Relaxed structures from a DFT study of these cases:
- C on Si's site with added F near the interface of SiO2 on the polar faces of 4H-SiC
- C on Si's site near the interface of SiO2 on the polar faces of 4H-SiC

They can include metastable forms and reference structures, such as a clean host or a free molecule. Learned potentials proposed many of the starting structures, and made any amorphous part.

A periodic cell (C92FH8O63Si119, charge -1), relaxed in r2SCAN:
283
Lattice="11.0972 0 0 -0.4268 11.089 0 -0.8096 0.6209 25.9901" pbc="T T T"
C 4.018 4.625 0.492
C 4.888 1.622 0.634
C 3.127 7.616 0.613
C 10.811 0.106 0.74
C 7.918 1.032 0.724
C 1.848 2.369 0.735
C 0.927 5.29 0.699
C 6.109 6.855 0.685
C 8.234 9.02 0.687
C 2.277 10.554 0.735
C 9.972 3.04 0.758
C 6.98 3.876 0.752
C 9.134 6.056 0.776
C 0.139 8.282 0.771
C 5.26 9.805 0.775
Si 3.582 2.887 1.227
Si 2.708 5.842 1.158
Si 6.55 2.163 1.338
Si 5.69 5.119 1.284
Si 7.807 7.311 1.33
Si 4.829 8.074 1.329
Si 1.85 8.813 1.322
Si 6.99 10.311 1.264
Si 1.419 0.652 1.367
Si 0.567 3.566 1.356
Si 8.686 4.305 1.355
Si -0.275 6.575 1.401
Si 9.944 9.495 1.356
Si 3.988 11.03 1.357
Si 9.592 1.356 1.48
C 2.7 5.831 3.1
C 1.425 0.657 3.248
C 6.543 2.134 3.221
C 3.572 2.886 3.155
C 0.58 3.59 3.226
C 8.678 4.337 3.217
C 5.673 5.099 3.177
C -0.278 6.558 3.244
C 7.822 7.308 3.204
C 4.823 8.059 3.209
C 1.855 8.802 3.197
C 9.958 9.519 3.228
C 6.989 10.3 3.182
C 3.986 11.02 3.237
C 9.56 1.375 3.314
Si 5.261 3.373 3.836
Si 2.291 4.12 3.816
Si 10.393 4.815 3.833
Si 7.386 5.579 3.825
Si 4.39 6.327 3.823
Si 1.442 7.069 3.822
Si 9.532 7.804 3.842
Si 6.537 8.557 3.826
Si 6.122 0.413 3.86
Si 3.139 1.166 3.857
Si 0.169 1.886 3.913
Si 8.249 2.615 3.87
Si 3.546 9.288 3.87
Si 0.575 10.013 3.871
Si 8.685 10.738 3.892
C 8.238 2.599 5.744
C 5.265 3.364 5.736
C 2.292 4.119 5.734
C 10.36 4.761 5.678
C 7.384 5.577 5.702
C 4.39 6.325 5.73
C 1.398 7.068 5.662
C 9.484 7.841 5.703
C 6.521 8.553 5.718
C 6.119 0.394 5.754
C 3.141 1.16 5.761
C 0.163 1.886 5.793
C 3.534 9.278 5.774
C 0.573 10.017 5.77
C 8.684 10.742 5.778
Si 8.665 4.333 6.331
Si 10.558 6.471 6.314
Si 7.799 7.312 6.329
Si 1.441 0.651 6.407
Si 9.536 1.389 6.381
Si 6.541 2.118 6.373
Si 3.566 2.887 6.392
Si 0.594 3.623 6.384
Si 5.679 5.099 6.352
Si 2.674 5.855 6.399
Si 4.827 8.047 6.377
Si 1.813 8.733 6.393
Si 9.974 9.516 6.4
Si 6.973 10.253 6.391
Si 3.985 10.998 6.395
F 0.54 6.167 7.552
C 9.175 6.112 8.137
C 8.723 4.488 8.187
C 5.697 5.094 8.237
C 7.935 7.198 8.185
C 1.456 0.655 8.302
C 9.548 1.412 8.257
C 6.575 2.126 8.259
C 3.591 2.874 8.296
C 0.617 3.63 8.284
C 4.881 8.035 8.277
C 1.796 8.693 8.323
C 9.988 9.519 8.297
C 7.002 10.234 8.284
C 3.999 10.987 8.295
C 2.713 5.811 8.36
Si 10.012 3.16 8.838
Si 7.011 3.897 8.82
Si 7.864 0.9 8.908
Si 4.867 1.642 8.938
Si 1.887 2.399 8.938
Si 4.011 4.606 8.94
Si 6.206 6.79 8.875
Si 3.164 7.52 8.95
Si 8.301 8.971 8.887
Si 5.296 9.756 8.921
Si 2.281 10.468 8.929
Si -0.686 11.267 8.916
Si 0.878 5.34 9.101
Si 0.031 8.227 9.109
C 10.148 6.412 9.265
C 9.407 6.198 10.645
C 10.09 3.11 10.711
C 7.051 3.88 10.678
C 7.9 0.93 10.821
C 6.236 6.83 10.786
C 8.336 9.063 10.797
C 5.335 9.785 10.832
C 2.353 10.53 10.825
C -0.649 11.285 10.817
C 4.91 1.66 10.87
C 1.933 2.411 10.854
C 4.088 4.609 10.855
C 3.229 7.568 10.867
Si 8.825 4.43 11.048
C 1.128 5.331 10.981
C 0.248 8.34 10.956
Si 1.496 0.68 11.43
Si 9.609 1.447 11.446
Si 6.644 2.19 11.433
Si 5.827 5.101 11.394
Si 7.988 7.311 11.351
Si 7.05 10.287 11.436
Si 3.633 2.906 11.513
Si 0.638 3.615 11.513
Si 2.831 5.84 11.519
Si 4.953 8.057 11.472
Si 1.955 8.821 11.484
Si 10.038 9.57 11.461
Si 4.054 11.008 11.482
Si -0.144 6.581 11.582
C 8.801 4.408 12.796
C 1.507 0.687 13.296
C 5.864 5.097 13.284
C 7.965 7.291 13.284
C 10.042 9.589 13.328
C 7.057 10.299 13.333
C 9.612 1.479 13.437
C 6.659 2.201 13.373
C 2.846 5.873 13.432
C 4.97 8.066 13.426
C 1.936 8.816 13.359
C 4.058 10.998 13.415
C 3.621 2.93 13.486
C 0.599 3.626 13.466
C -0.214 6.555 13.454
Si 8.391 2.919 13.844
Si 7.683 5.465 13.792
Si 10.234 4.806 13.897
Si 9.637 7.839 13.913
Si 0.658 10.058 13.928
Si 6.208 0.452 13.962
Si 3.198 1.16 13.983
Si 0.251 1.882 14.024
Si 5.391 3.429 13.969
Si 4.614 6.313 13.958
Si 1.501 7.098 13.992
Si 6.711 8.543 13.961
Si 8.751 10.811 13.958
Si 2.289 4.203 14.079
Si 3.616 9.236 14.067
C 8.737 4.405 15.137
H 1.375 7.206 15.437
O 9.553 7.99 15.543
O 6.086 0.459 15.585
O 2.988 1.043 15.62
O 5.553 3.628 15.61
O 4.861 6.178 15.592
O 7.011 8.589 15.605
O 0.709 10.218 15.579
O 8.732 10.57 15.6
O 0.446 1.656 15.692
O 2.029 4.484 15.702
O 3.4 8.964 15.696
Si 1.564 0.558 16.25
H 8.696 4.414 16.223
Si 8.492 9.056 16.162
Si 5.235 4.913 16.541
Si 6.24 0.762 17.146
H 10.413 1.72 17.118
Si 2.447 5.134 17.131
Si 3.12 8.254 17.141
O 2.501 6.749 17.155
O 7.463 1.801 17.321
O 3.928 4.564 17.435
O 6.319 5.275 17.681
O 8.751 9.005 17.735
O 4.907 1.467 17.762
O 4.572 8.18 17.831
O 1.682 0.432 17.855
O 6.095 10.419 17.873
O 10.025 1.522 17.984
O 2.116 9.113 18.086
Si 8.616 2.16 18.394
O 1.537 4.586 18.353
O 8.745 3.782 18.523
O 8.967 6.498 18.695
Si 5.606 9.084 18.659
Si 8.409 8.003 18.95
Si 1.498 10.332 18.956
O 6.8 8.078 19.077
Si 4.583 2.223 19.162
O 3.021 2.609 19.307
Si 5.913 5.042 19.272
O 5.521 3.487 19.443
Si 8.727 5.091 19.48
Si 1.905 3.705 19.675
H 4.862 5.937 19.743
O 0.081 10.027 19.663
O 8.144 1.463 19.781
O 4.883 9.573 20.004
O 0.548 2.993 20.206
O 7.26 5.241 20.152
O 2.521 10.672 20.188
O 4.988 1.169 20.309
O 9.071 8.587 20.289
O 9.835 4.882 20.63
Si 4.071 10.774 20.689
Si -0.997 9.707 20.825
O 2.441 4.661 20.9
Si 8.66 1.177 21.28
Si -0.507 3.606 21.29
O 9.249 10.998 21.304
O 9.518 2.489 21.712
O 1.027 6.704 21.745
O -0.234 9.041 22.089
O 7.345 0.944 22.219
Si 1.638 5.262 22.182
O 4.514 10.675 22.242
O 0.406 4.22 22.501
Si 0.164 7.635 22.755
Si 5.612 11.543 23.079
O 9.928 6.79 23.175
O 2.505 5.539 23.515
O 5.2 1.594 23.822
O 8.795 4.447 24.071
O 1.1 7.899 24.052
O 4.048 3.697 24.207
O 2.597 1.565 24.337
O 9.716 2.019 24.289
O 5.048 5.983 24.302
O 3.893 8.171 24.251
O 6.626 8.254 24.263
O 2.34 10.101 24.314
O 8.677 10.362 24.316
O 6.137 10.67 24.316
O -0.036 11.242 24.31
Si 9.547 5.869 24.445
Si 3.644 5.175 24.611
Si 4.037 2.202 24.743
Si 5.278 7.509 24.812
Si 2.401 8.55 24.762
Si 7.281 9.667 24.832
Si 1.463 11.311 24.888
Si 9.596 11.619 24.872
Si 8.757 3.112 25.027
O 7.405 2.132 25.311
O -0.138 5.655 25.256
O 8.494 6.754 25.313
H 0.967 2.992 25.629
H 6.189 4.477 25.648
H -0.691 8.864 25.666
H 4.415 10.436 25.672

A periodic cell (C92FH8O63Si119, charge -1), relaxed in r2SCAN:
283
Lattice="11.0972 0 0 -0.4268 11.089 0 -0.8096 0.6209 25.9901" pbc="T T T"
C 4.036 4.664 0.506
C 4.911 1.662 0.644
C 3.135 7.651 0.616
C 7.932 1.077 0.725
C 0.942 5.329 0.73
C 6.128 6.895 0.694
C 8.248 9.058 0.698
C 10.821 0.141 0.763
C 1.86 2.41 0.757
C 9.985 3.084 0.784
C 7.007 3.925 0.78
C 9.154 6.098 0.813
C 0.15 8.316 0.799
C 5.272 9.846 0.766
C 2.289 10.586 0.753
Si 3.601 2.925 1.236
Si 2.723 5.882 1.175
Si 5.712 5.163 1.302
Si 4.838 8.115 1.318
Si 1.862 8.843 1.343
Si 7.002 10.361 1.252
Si 1.432 0.689 1.38
Si 6.573 2.211 1.355
Si 0.579 3.607 1.389
Si 8.71 4.351 1.399
Si -0.255 6.614 1.441
Si 7.823 7.353 1.352
Si 9.953 9.528 1.381
Si 4.006 11.071 1.359
Si 9.602 1.398 1.497
C 2.717 5.873 3.127
C 6.573 2.194 3.239
C 3.597 2.928 3.159
C 5.701 5.149 3.198
C 7.835 7.36 3.23
C 4.827 8.105 3.19
C 1.865 8.828 3.229
C 7.001 10.364 3.161
C 4.004 11.068 3.233
C 1.44 0.694 3.255
C 9.571 1.423 3.329
C 0.593 3.636 3.263
C 8.71 4.394 3.268
C -0.257 6.601 3.291
C 9.965 9.55 3.258
Si 5.286 3.424 3.849
Si 2.317 4.154 3.826
Si 4.415 6.375 3.826
Si 6.531 8.632 3.787
Si 6.139 0.475 3.857
Si 3.156 1.209 3.857
Si 0.183 1.92 3.923
Si 8.279 2.677 3.916
Si 10.42 4.872 3.908
Si 7.412 5.63 3.87
Si 1.456 7.094 3.874
Si 9.546 7.833 3.899
Si 3.562 9.34 3.86
Si 0.584 10.052 3.883
Si 8.693 10.785 3.897
C 6.485 8.669 5.648
C 6.134 0.481 5.746
C 5.299 3.423 5.744
C 2.333 4.145 5.727
C 4.419 6.378 5.728
C 3.544 9.343 5.75
C 3.158 1.203 5.755
C 0.183 1.908 5.787
C 8.293 2.687 5.803
C 10.439 4.862 5.776
C 7.425 5.654 5.765
C 1.44 7.084 5.776
C 9.525 7.829 5.782
C 0.581 10.047 5.772
C 8.689 10.788 5.775
Si 7.739 7.453 6.251
Si 1.46 0.681 6.407
Si 9.569 1.424 6.412
Si 6.58 2.195 6.392
Si 3.604 2.919 6.391
Si 0.645 3.628 6.391
Si 5.716 5.154 6.369
Si 2.73 5.856 6.415
Si -0.28 6.572 6.443
Si 4.816 8.115 6.352
Si 1.852 8.808 6.403
Si 9.971 9.548 6.403
Si 6.968 10.342 6.376
Si 4.006 11.06 6.388
Si 8.751 4.424 6.456
C 7.513 7.662 8.08
C 0.725 3.549 8.237
C 5.753 5.152 8.247
C 4.765 8.126 8.248
C 1.484 0.647 8.294
C 9.604 1.379 8.277
C 6.617 2.201 8.27
C 3.647 2.89 8.287
C 8.921 4.375 8.34
C 2.752 5.814 8.302
C -0.246 6.468 8.313
F 8.425 6.611 8.285
C 1.833 8.773 8.289
C 9.981 9.519 8.282
C 6.957 10.374 8.269
C 4.013 11.05 8.283
Si 7.888 0.974 8.914
Si 4.915 1.679 8.939
Si 1.956 2.369 8.922
Si 10.139 3.104 8.894
Si 7.091 3.941 8.857
Si 4.051 4.616 8.92
Si 6.01 6.905 8.862
Si 3.115 7.548 8.914
Si 0.124 8.22 8.918
Si 8.242 9.174 8.88
Si 5.272 9.818 8.911
Si 2.313 10.498 8.916
Si -0.659 11.244 8.913
Si 0.977 5.253 8.971
C 9.918 5.447 9.135
C 9.349 5.951 10.526
C 7.033 3.841 10.705
C 6.189 6.818 10.743
C 7.906 0.908 10.828
C 1.953 2.372 10.838
C 10.116 3.019 10.752
C 4.085 4.588 10.833
C 3.209 7.544 10.825
C 0.206 8.249 10.809
C 8.319 9.034 10.759
C 5.325 9.773 10.816
C 2.348 10.495 10.808
C -0.635 11.231 10.808
C 4.915 1.635 10.871
C 1.131 5.289 10.868
Si 8.808 4.288 11.108
Si 7.971 7.229 11.235
Si 1.5 0.646 11.416
Si 5.814 5.079 11.382
Si -0.189 6.489 11.416
Si 4.926 8.043 11.447
Si 1.912 8.768 11.421
Si 10.039 9.506 11.392
Si 7.041 10.259 11.426
Si 9.625 1.379 11.467
Si 6.64 2.153 11.452
Si 3.638 2.881 11.502
Si 0.652 3.581 11.482
Si 2.813 5.813 11.47
Si 4.043 10.982 11.474
C 8.784 4.302 12.835
C 7.962 7.228 13.192
C 1.505 0.647 13.28
C 5.854 5.064 13.272
C -0.239 6.493 13.317
C 1.907 8.768 13.302
C 10.044 9.527 13.268
C 7.051 10.251 13.316
C 6.652 2.152 13.393
C 0.606 3.589 13.442
C 2.828 5.833 13.386
C 4.952 8.028 13.392
C 4.048 10.956 13.401
C 9.613 1.416 13.454
C 3.62 2.895 13.474
Si 7.68 5.415 13.776
Si 9.632 7.774 13.822
Si 8.388 2.852 13.895
Si 10.234 4.759 13.871
Si 4.593 6.276 13.929
Si 1.46 7.043 13.911
Si 6.709 8.481 13.902
Si 0.645 10.013 13.892
Si 8.757 10.743 13.932
Si 6.199 0.399 13.959
Si 3.194 1.121 13.967
Si 0.254 1.842 14.01
Si 5.384 3.393 13.965
Si 3.591 9.19 14.027
Si 2.286 4.167 14.058
C 8.749 4.39 15.158
H 1.297 7.127 15.358
O 9.558 7.894 15.46
O 7.021 8.492 15.546
O 0.699 10.179 15.546
O 6.083 0.395 15.581
O 2.99 0.998 15.604
O 5.541 3.607 15.604
O 4.83 6.152 15.566
O 8.746 10.473 15.566
O 0.453 1.625 15.679
O 2.037 4.447 15.683
O 3.365 8.917 15.654
Si 8.504 8.952 16.104
Si 1.563 0.515 16.225
H 8.721 4.442 16.244
Si 5.222 4.899 16.525
Si 6.239 0.719 17.138
H 10.419 1.69 17.106
Si 2.437 5.109 17.11
O 2.473 6.725 17.114
Si 3.105 8.223 17.109
O 7.463 1.759 17.308
O 3.922 4.555 17.43
O 4.903 1.428 17.746
O 6.311 5.263 17.662
O 8.758 8.91 17.677
O 4.561 8.157 17.8
O 1.257 11.486 17.831
O 6.099 10.382 17.873
O 10.026 1.491 17.969
O 2.112 9.081 18.066
O 1.534 4.563 18.341
Si 8.616 2.127 18.378
O 8.744 3.748 18.512
Si 5.599 9.044 18.645
O 8.97 6.451 18.694
Si 8.406 7.956 18.925
Si 1.501 10.303 18.937
Si 4.582 2.192 19.143
O 6.796 8.038 19.055
O 3.023 2.588 19.299
Si 5.909 5.013 19.251
O 5.525 3.454 19.411
Si 8.722 5.048 19.478
O 0.08 10.009 19.642
Si 1.908 3.688 19.666
H 4.857 5.902 19.732
O 8.149 1.443 19.773
O 4.879 9.531 19.995
O 7.252 5.204 20.14
O 0.554 2.973 20.204
O 2.524 10.641 20.17
O 4.991 1.137 20.29
O 9.071 8.566 20.252
O 9.824 4.843 20.636
Si 4.075 10.743 20.675
Si -1 9.684 20.799
O 2.442 4.646 20.893
Si 8.662 1.154 21.272
Si -0.5 3.578 21.293
O 9.239 10.966 21.288
O 9.536 2.451 21.719
O 1.031 6.688 21.749
O -0.229 9.029 22.064
O 7.344 0.935 22.209
Si 1.645 5.245 22.181
O 4.524 10.659 22.23
O 0.414 4.202 22.5
Si 0.181 7.638 22.751
Si 5.61 11.542 23.069
O 9.943 6.812 23.196
O 2.514 5.525 23.515
O 5.191 1.594 23.806
O 1.129 7.922 24.035
O 8.808 4.491 24.094
O 4.102 3.728 24.228
O 9.73 2.064 24.321
O 5.056 6.023 24.307
O 3.91 8.215 24.265
O 6.649 8.283 24.272
O 2.343 10.138 24.321
O 8.688 10.405 24.33
O 6.146 10.694 24.321
O -0.028 11.283 24.327
O 2.606 1.608 24.365
Si 9.562 5.907 24.475
Si 3.663 5.201 24.618
Si 4.061 2.229 24.751
Si 5.295 7.546 24.821
Si 2.412 8.585 24.763
Si 7.297 9.7 24.841
Si 1.472 11.349 24.904
Si 9.605 11.659 24.893
Si 8.767 3.159 25.049
O 7.404 2.193 25.318
O -0.123 5.699 25.287
O 8.516 6.793 25.35
H 0.967 3.044 25.652
H 6.232 4.534 25.676
H -0.683 8.888 25.694
H 4.422 10.48 25.665

A periodic cell (C92FH8O63Si119, charge -1), relaxed in r2SCAN:
283
Lattice="11.0972 0 0 -0.4268 11.089 0 -0.8096 0.6209 25.9901" pbc="T T T"
C 4.098 4.643 0.489
C 4.968 1.648 0.642
C 3.206 7.64 0.612
C 7.993 1.05 0.741
C 1.006 5.313 0.718
C 6.192 6.873 0.692
C 8.306 9.039 0.699
C 2.352 10.582 0.745
C 10.881 0.126 0.763
C 1.917 2.397 0.755
C 10.045 3.064 0.785
C 7.07 3.9 0.774
C 9.217 6.078 0.815
C 0.215 8.305 0.791
C 5.338 9.83 0.78
Si 3.658 2.91 1.232
Si 2.793 5.861 1.152
Si 5.775 5.138 1.291
Si 4.914 8.098 1.33
Si 1.931 8.84 1.324
Si 7.066 10.33 1.283
Si 1.491 0.677 1.378
Si 6.633 2.187 1.354
Si 0.637 3.593 1.385
Si 8.772 4.33 1.399
Si -0.19 6.599 1.429
Si 7.887 7.332 1.356
Si 10.015 9.512 1.379
Si 4.069 11.058 1.36
Si 9.662 1.38 1.504
C 2.801 5.848 3.09
C 6.633 2.163 3.239
C 3.653 2.909 3.156
C 5.769 5.118 3.188
C 7.915 7.328 3.235
C 4.922 8.084 3.21
C 1.951 8.835 3.199
C 7.07 10.319 3.2
C 4.074 11.053 3.235
C 1.5 0.684 3.255
C 9.63 1.405 3.338
C 0.651 3.624 3.26
C 8.774 4.371 3.267
C -0.173 6.588 3.28
C 10.033 9.534 3.257
Si 5.343 3.393 3.846
Si 2.375 4.139 3.815
Si 4.494 6.352 3.815
Si 1.57 7.096 3.794
Si 6.21 0.442 3.872
Si 3.217 1.189 3.857
Si 0.24 1.91 3.926
Si 8.331 2.658 3.918
Si 10.48 4.861 3.903
Si 7.476 5.605 3.868
Si 9.62 7.816 3.895
Si 6.636 8.573 3.86
Si 3.654 9.322 3.859
Si 0.655 10.039 3.873
Si 8.759 10.766 3.91
C 1.624 7.114 5.649
C 5.335 3.378 5.737
C 2.372 4.139 5.728
C 7.465 5.602 5.75
C 4.506 6.351 5.708
C 3.67 9.322 5.747
C 6.211 0.427 5.761
C 3.209 1.179 5.757
C 0.223 1.915 5.798
C 8.327 2.673 5.804
C 10.483 4.891 5.784
C 9.644 7.807 5.777
C 6.647 8.555 5.763
C 0.657 10.039 5.766
C 8.756 10.771 5.787
Si -0.052 6.633 6.253
Si 1.501 0.68 6.404
Si 9.595 1.422 6.405
Si 6.61 2.151 6.406
Si 3.633 2.898 6.39
Si 0.658 3.653 6.385
Si 5.747 5.106 6.366
Si 2.826 5.858 6.361
Si 7.919 7.296 6.433
Si 4.933 8.063 6.397
Si 1.973 8.826 6.367
Si 10.039 9.537 6.401
Si 7.049 10.272 6.415
Si 4.075 11.038 6.395
Si 8.743 4.422 6.454
C 0.216 6.719 8.089
C 5.659 5.067 8.215
F 9.972 6.296 8.161
C 1.47 0.677 8.292
C 9.563 1.44 8.273
C 6.563 2.118 8.283
C 3.592 2.873 8.289
C 0.627 3.662 8.261
C 8.592 4.455 8.341
C 2.83 5.851 8.261
C 7.833 7.224 8.306
C 4.905 8.042 8.283
C 1.978 8.848 8.259
C 10.016 9.535 8.281
C 7.038 10.248 8.302
C 4.054 11.026 8.29
Si 7.86 0.913 8.925
Si 4.877 1.646 8.944
Si 1.883 2.407 8.925
Si 9.981 3.202 8.871
Si 6.929 3.889 8.881
Si 4.031 4.592 8.908
Si 1.17 5.342 8.891
Si 6.195 6.714 8.946
Si 3.222 7.579 8.911
Si 0.285 8.399 8.879
Si 8.302 8.958 8.918
Si 5.318 9.756 8.923
Si 2.356 10.55 8.911
Si -0.685 11.286 8.91
C 8.196 5.874 9.135
C 8.934 6.058 10.52
C 10.008 3.101 10.729
C 6.9 3.808 10.73
C 7.846 0.911 10.841
C 1.867 2.405 10.833
C 3.988 4.599 10.827
C 1.013 5.341 10.784
C 6.078 6.819 10.832
C 3.149 7.567 10.823
C 0.156 8.302 10.754
C 8.263 9.019 10.813
C 5.279 9.774 10.836
C 2.295 10.518 10.804
C -0.702 11.272 10.802
C 4.835 1.633 10.88
Si 8.642 4.33 11.107
Si -0.374 6.544 11.243
Si 1.437 0.67 11.41
Si 0.562 3.625 11.447
Si 5.717 5.079 11.418
Si 2.719 5.842 11.447
Si 7.795 7.273 11.403
Si 1.854 8.79 11.412
Si 9.975 9.535 11.387
Si 6.991 10.263 11.445
Si 9.553 1.425 11.454
Si 6.555 2.139 11.471
Si 3.561 2.893 11.501
Si 4.849 8.055 11.48
Si 3.987 10.985 11.483
C 8.681 4.328 12.834
C -0.366 6.524 13.2
C 1.437 0.67 13.272
C 5.76 5.068 13.304
C 7.843 7.259 13.302
C 1.828 8.787 13.293
C 9.976 9.551 13.262
C 6.982 10.266 13.342
C 9.546 1.446 13.442
C 6.575 2.159 13.414
C 0.524 3.627 13.411
C 2.73 5.851 13.358
C 4.866 8.05 13.432
C 3.978 10.968 13.412
C 3.539 2.911 13.471
Si 10.146 4.794 13.828
Si 7.586 5.428 13.816
Si 1.34 7.053 13.845
Si 9.545 7.802 13.822
Si 8.315 2.87 13.896
Si 4.5 6.293 13.938
Si 0.572 10.036 13.888
Si 8.692 10.768 13.933
Si 6.129 0.41 13.977
Si 3.124 1.138 13.965
Si 0.186 1.872 13.994
Si 5.301 3.398 13.983
Si 2.205 4.187 14.042
Si 6.614 8.516 13.98
Si 3.505 9.206 14.039
C 8.686 4.409 15.158
H 1.133 7.092 15.294
O 9.512 7.928 15.464
O 0.631 10.206 15.54
O 6.021 0.402 15.599
O 2.926 1.019 15.602
O 5.453 3.608 15.624
O 4.729 6.157 15.576
O 6.957 8.552 15.618
O 8.709 10.504 15.57
O 0.398 1.658 15.662
O 1.972 4.46 15.671
O 3.269 8.942 15.663
Si 8.465 8.988 16.125
Si 1.499 0.539 16.223
H 8.68 4.457 16.244
Si 5.141 4.909 16.535
H 10.367 1.739 17.064
Si 2.36 5.127 17.1
O 2.384 6.745 17.088
Si 3.04 8.234 17.113
Si 6.189 0.733 17.151
O 7.414 1.773 17.324
O 3.842 4.581 17.446
O 4.852 1.445 17.75
O 6.242 5.274 17.661
O 8.739 8.94 17.697
O 4.507 8.162 17.785
O 1.203 11.497 17.827
O 9.991 1.532 17.934
O 6.047 10.399 17.888
O 2.068 9.093 18.087
O 1.463 4.574 18.334
Si 8.583 2.147 18.376
O 8.698 3.768 18.521
Si 5.544 9.049 18.637
O 8.927 6.475 18.709
Si 8.367 7.983 18.938
Si 1.458 10.324 18.942
O 6.753 8.058 19.047
Si 4.53 2.205 19.147
O 2.966 2.588 19.283
Si 5.856 5.03 19.256
O 5.461 3.474 19.421
Si 8.678 5.069 19.489
O 0.04 10.017 19.642
Si 1.86 3.696 19.652
H 4.811 5.927 19.74
O 8.156 1.445 19.773
O 4.812 9.529 19.985
O 7.202 5.22 20.14
O 0.507 2.993 20.203
O 2.48 10.669 20.178
O 4.951 1.15 20.291
O 9.023 8.59 20.274
O 9.778 4.865 20.649
Si 4.037 10.753 20.675
Si 10.076 9.688 20.814
O 2.425 4.642 20.874
Si 8.662 1.164 21.275
Si -0.531 3.605 21.301
O 9.247 10.984 21.314
O 9.509 2.474 21.734
O 1.067 6.7 21.751
O -0.229 9.024 22.062
O 7.342 0.926 22.198
Si 1.657 5.245 22.176
O 4.516 10.661 22.223
O 0.404 4.226 22.495
Si 0.216 7.646 22.755
Si 5.624 11.514 23.065
O 9.988 6.805 23.203
O 2.551 5.499 23.502
O 5.235 1.566 23.831
O 1.18 7.936 24.029
O 8.858 4.469 24.098
O 4.159 3.712 24.212
O 9.799 2.05 24.319
O 5.103 6.009 24.294
O 3.972 8.205 24.258
O 6.714 8.255 24.275
O 2.414 10.138 24.322
O 8.731 10.399 24.331
O 6.179 10.649 24.297
O 0.026 11.253 24.328
O 2.646 1.609 24.359
Si 9.616 5.885 24.474
Si 3.711 5.183 24.6
Si 4.104 2.22 24.753
Si 5.353 7.527 24.817
Si 2.477 8.582 24.758
Si 7.343 9.683 24.839
Si 1.528 11.342 24.898
Si 9.661 11.643 24.892
Si 8.827 3.134 25.052
O 7.478 2.145 25.327
O -0.063 5.676 25.276
O 8.574 6.77 25.353
H 1.022 3.031 25.65
H 6.297 4.505 25.67
H -0.624 8.879 25.686
H 4.502 10.466 25.678
